{"compound": "YBCO-124 (Ba2YCu4O8)", "method": "r2SCAN", "bulk modulus K [GPa]": 118, "experimental value": "bulk modulus 112 GPa (124, 301 K, high-pressure x-ray diffraction)"}